rev-vdW-DF2//r2SCAN+rVV10 run on α-cristobalite SiO2(101) with 4.9 Cl per nm², reaction Cl* + aniline → NHPh* + HCl, 1.63 nm² cell (remark: r2SCAN+rVV10 missed its lab check on barriers) finished: activation barrier (from the adsorbed state) = 1.10 eV, transition-state energy (relative to the separated reactants) = 0.72 eV